V3Pd5 [Cmmm, no. 65], point defect Ti(V) (next to 8 Pd and 4 V), sublattice concentration 1/12
functional: DFT (r2SCAN)
lattice constant a: 7.718 Å
lattice constant b: 7.810 Å
lattice constant c: 3.773 Å
mean distance from the doped site to its 12 nearest neighbours: 2.722 Å
change in volume per atom: 0.591 %